ωB97X-D3(BJ) predicts that gaseous Co(tmeda)⁺ (triplet, cation of: (tetramethylethylenediamine)cobalt) has a distance from central Co to ligand N of 2.059 Å and an angle subtended at Co by two N atoms of 92 °.